1. GeNiPd in P4/nmm, Sb replacing Pd, 1 in every 8 substituted: DFT-r2SCAN density of states within about 0.4 eV of the Fermi energy 0.383 states/eV per atom
2. Sr2GeO4 in P21/c, Bi substituting for Sr (8-fold site), 1 in 8: DFT-r2SCAN ΔE_sub 6.5 eV
3. Ta2Fe3Sn in P63/mmc, neutral Ta vacancy, 36-atom cell: DFT (LDA) density of states within about 0.4 eV of the Fermi energy 0.970 states/eV per atom, spin polarization around the Fermi energy 5.54 %, cell spin magnetic moment 29.1 Bohr magnetons, highest spin moment of any atom 1.763 Bohr magnetons
4. O5SnW in C2, Bi replacing Sn, 1 in every 4 substituted: DFT-r2SCAN a-axis length 12.83 Å, lattice parameter b 4.882 Å, unit-cell edge length c 5.622 Å, mean distance between the dopant and its 6 nearest neighbours 2.211 Å, relative variation of the volume per atom 2.671 %
5. MgCd4S3Se2 in Cm, Hg substituting for Cd (site 4 of 4), 1 in 16: DFT-PBEsol (remark: doubtful: it relaxed to a cell whose proportions differ from the given one's by over 8%) calculated maximum bandgap in the neighbourhood of the Fermi energy 0.986 eV, calculated gap between the highest occupied and lowest unoccupied levels 0.986 eV
6. Ga2In3PSb4 (010) surface in Imm2, 8.8-Å-thick slab: DFT-HSE06 calculated Eg (direct) 0.608 eV
7. PtS5Se5Sn4 in Cm: PET-OMAD-S+D3(BJ) (machine-learned potential) formation enthalpy -0.5 eV/atom
8. AgInMg2S4 in Cm: rVV10 (remark: doubtful: it includes the strain energy of another functional's geometry) formation enthalpy -1.0 eV/atom